Compound & Symmetry & Case & Method & Remark & Work function [eV] \\
\hline
(100) MgAgZn2 surface & I-4m2, #119 & t_film = 6.1 Å & MGGAC & doubtful: the cell's symmetry or starting geometry may have kept it from a lower structure & 4.09 \\
(110) Nb2MoCo surface & Fm-3m, #225 & t_film = 4.4 Å & optPBE-vdW & - & 4.45 \\